First-principles data

With HSE06 ΔSCF on r2SCAN geometries, we obtain for an O atom (of a hydroxyl; neighbours Ga at 1.88 Å (which has 4 O), In at 2.21 Å (6 O); H at 1.000 Å; 1.0 Å from the defect) at interstitial H (charge +1; as a hydroxyl; nearest metals Ga at 2.3 Å, In at 2.6 Å, Ga at 2.8 Å, Ga at 2.8 Å and Ga at 2.9 Å) in amorphous indium gallium zinc oxide with an atomic ratio of In:Ga:Zn = 1:2:1 (remark: a learned potential made the glass; without the cell's charged background, about 0.2 eV higher per unit of positive charge) a core-level O 1s binding-energy shift (relative to its element's mean in the defect-free film) of 1.59 eV.